Computed values

Task: estimate the r2SCAN+rVV10 result for a surface Al atom (bonded to 6 Ni and 4 Al, and to Zn of the adsorbate; level with the adsorbate-free surface's top heavy atom; one of 2 alike) beside intact adsorbed ZnMe2 on clean (110) surface of NiAl (surface coverage 1.08 nm⁻²) (remark: at best metastable, as a reacted form is lower).
Answer: shortest Al-Ni bond distance 2.49 Å, maximum Al–Ni bond length 2.59 Å, smallest bonded Al–Al distance 2.85 Å, Al-Al bond length (max) 2.93 Å and aluminum–zinc bond distance to the adsorbate 2.69 Å